DFT results

HSE06 run on Ba2Pb4HfO8 in I4/mmm, at 3 GPa finished: change in volume = -3.069 %
r2SCAN run on V5Te4 in I4/m, at 6 GPa (remark: doubtful: the run may have ended in a false, metastable or unconverged electronic or spin state) finished: change in volume = -16.67 %
HSE06 run on Ta4Ir5P5 in I-4, at 4 GPa finished: change in volume = -1.918 %
rev-vdW-DF2 run on Fe2AsI in R3m, at 1.5 GPa finished: change in volume = -6.910 %
r2SCAN+rVV10 run on C6H12O6Re2S2 in P-1, at 2 GPa (remark: doubtful) finished: change in volume = -9.519 %
r2SCAN+D3(BJ) run on C5H9NO3S in P1, at 3 GPa finished: change in volume = -11.95 %
r2SCAN run on NiCu10Al3 in P3m1, at 8 GPa finished: change in volume = -4.755 %
r2SCAN run on Cu8Ge in I4/mmm, at 5 GPa finished: change in volume = -2.975 %
HSE06+D3 run on In4Ga2Se5S in P3m1, at 6 GPa finished: change in volume = -14.05 %
r2SCAN run on Au5Zn3 in P4/mmm, at 10 GPa finished: change in volume = -6.001 %
r2SCAN run on Sc4AgGa2In in R-3m, at 4 GPa finished: change in volume = -4.339 %
HSE06+D3 run on CS2 in P42/mnm, at 1 GPa finished: change in volume = -16.93 %